First-principles data

With optB88-vdW//r²SCAN+rVV10, we obtain for the reaction [CH3O3S]* + HfCl4 → Cl* + [CH3O3S]HfCl3 at a full inhibitor layer of methanesulfonic acid (bound by MeSO3H + OH* → CH3SO3* + H2O; 3.4 per nm²), less one molecule per cell, on amorphous SiO2 with 4.1 OH/nm² (supercell area of 1.45 nm²) (remark: not checked against measurements; one patch of a glass that a learned potential made; the separated products may be too high; the slab has a lower form) a reaction energy (from the separated reactants to the separated products) of 0.37 eV.

Calculations on a Si atom (in SiH; bonded to H, and to 3 Rh of the surface) of reacted SiH2I2 (split into SiH (on Rh), H (on Rh) and 2 × I (on Rh)) on uncovered (111) face of rhodium (surface coverage 1.01 nm⁻²) with PBEsol ΔSCF on r²SCAN+rVV10 geometries (remark: its lab check passed, but had no case like this; other products may be lower) yield a core-level Si 2p3/2 binding energy (from the Fermi level, calibrated to one measured line) of 99.23 eV.

Calculations on the gas-phase reaction Mo(OEt)6 → MoH(OEt)5 + MeCHO with transition-state theory on PBE0-D3(BJ) (remark: not checked against measurements) yield a log10 of the high-pressure rate constant in s⁻¹ (200 °C) of -7.2, a log10 of the high-pressure rate constant in s⁻¹ (300 °C) of -3.6 and a log10 of the high-pressure rate constant in s⁻¹ (400 °C) of -1.0.

With r2SCAN, we obtain for an N vacancy near the pseudomorphic Al0.25Ga0.75N/GaN(0001) interface (6.2 Å into the GaN from interface 2 (N-face (000-1) GaN against Al0.25Ga0.75N), site bonded to 4 Ga) (remark: one site in one model; shallow levels aren't counted) a stable charge across the gap of GaN of 1 e.

With harmonic transition-state theory on r²SCAN+rVV10//rev-vdW-DF2, we obtain for the reaction RuO(PhEt)* → Ru(PhEt)* + O* on Ru(10-11) (PhEt: ethylbenzene) (remark: the same calculation in rev-vdW-DF2 missed its lab check on barriers) a log10 of the forward rate constant in s⁻¹ (200 °C) of 7.9, a log10 of the forward rate constant in s⁻¹ (300 °C) of 8.9, a log10 of the forward rate constant in s⁻¹ (400 °C) of 9.6 and a log10 of the backward rate constant in s⁻¹ (300 °C, per site at unit coverages) of 8.5.

With r2SCAN, we obtain for Rh on Ti's site in amorphous Ru50Ti50 (mean over sites) (remark: this method missed its lab check; a learned potential made the glass; only 1 site gave a value; sites were chosen for an easy hop of the host's atom) an activation energy of the vacancy hop relative to Ti's own (barrier difference less binding) of 0.00 eV.

With RPBE//rev-vdW-DF2, we obtain for CH2C(O)CHNCH* → CH2C(O)CHNC* + H* on Cu(111) (remark: not checked against measurements) a reaction energy (each species adsorbed separately) of 0.25 eV.

Calculations on a Ga monovacancy next to a N monovacancy (VGa–VN) in hexagonal gallium nitride (charge +3, spin 3/2, about Cs symmetry, nucleus: Ga with 4 N at 1.94 to 1.95 Å, 3.51 Å from the atom with the most spin, mean of 2 alike) with r²SCAN on HSE06 geometries (remark: a state with opposed spins is lower; the ground state is unsure; the sign means little, as η is near 1) yield a quadrupole coupling eQVzz/h of ⁶⁹Ga of 2.15 MHz.

With PBEsol, we obtain for a Pd dopant on a Ge site (PdGe) in zincblende Ge0.5Si0.5 [F-43m] (ordered approximant, zero net defect charge) (remark: rough, as its electronic state depends on the k-points) a distance from Pd to Si (the 4 nearest Si) of 2.33 Å.

Calculations on a free pair of neutral copper and iridium atoms (lowest-lying state found, central collision (b = 0), energy in the centre-of-mass frame) with scalar-relativistic Hartree-Fock (remark: not checked against measurements; lacks spin-orbit coupling, which matters here) yield a distance of closest approach (at 1 eV) of 2.065 Å, a distance of closest approach (at 3 eV) of 1.887 Å, a distance of closest approach (at 10 eV) of 1.633 Å, a distance of closest approach (at 30 eV) of 1.371 Å and a distance of closest approach (at 100 eV) of 1.098 Å.

Calculations on the reaction Al* + WF6(g) → [1 W in Al's place, with 3 F adsorbed]* + AlF3(g) at a top Al atom (originally bonded to 3 O) on bare α-Al2O3(0001) (1.37 nm² cell) with HSE06-D3(BJ)//r²SCAN+rVV10 (remark: not checked against measurements; the new atom lies far from the old one's site) yield a reaction energy of the conversion of -3.76 eV.

With B3LYP-D4/C-PCM, we obtain for INT2 for Si–Ge bond cleavage in Si(GeH3)(OH)2-GeH3 (SiGe cluster model) by aqueous NH2O⁻ (3 further explicit waters, etchant at 1 mol/L, associative path; at this point: with the bond broken and a new group on the center) a Si-Ge distance (bond to the leaving group) of 4.361 Å.

With r²SCAN+rVV10, we obtain for HI adsorbate on a clean NiSi(010) substrate, space group Pnma (No. 62, standard setting), b shortest (molecular adsorbate, areal density 0.89 nm⁻²) (remark: the thin slab distorts; at best metastable, as a reacted form is lower in r2SCAN+rVV10) a deformation energy of the surface of 0.07 eV, a deformation energy of the adsorbate of 0.01 eV, an interaction energy of the deformed adsorbate and surface of -0.70 eV, a nonlocal dispersion term of the adsorption energy of -0.21 eV, a zero-point energy change on adsorption of 0.03 eV and a highest harmonic wavenumber of the adsorbate of 2141 cm-1.

With HSE06//r²SCAN+rVV10, we obtain for the removal of one surface atom as H2O(g) on initially clean bixbyite In2O3(111) after adsorption of 10.1 HCl/nm² (cell area 1.78 nm²) (remark: not checked against measurements; a rebuilt layer, which a real surface needn't reach; an upper bound) a removal energy (at the easiest site found, with any ligands taken from the surface) of 0.10 eV.

Calculations on the ligand-exchange equilibrium [Zr(OH)2(H2O)6]²⁺ + C2H5NO2 ⇌ [Zr(C2H5NO2)(OH)2(H2O)4]²⁺ + 2 H2O in water (ligand, in any protonation state: glycinate) with DLPNO-CCSD(T)/CBS//B3LYP-D4 plus ωB97M-V/SMD solvation with no outer waters (remark: not checked against measurements, and ωB97M-V/SMD's mean absolute error on binding constants is 8.1 log units) yield a log10 of the equilibrium constant at 25 °C of 7.6.

With vdW-DF2, we obtain for B2H6 on O-precovered W(110) (half monolayer, threefold hollows, 2×1 periodicity) (molecular adsorbate, areal density 0.88 nm⁻²) (remark: not checked against measurements; at best metastable, as a reacted form is lower in r2SCAN+rVV10) an adsorption energy (negative if bound) of -0.29 eV.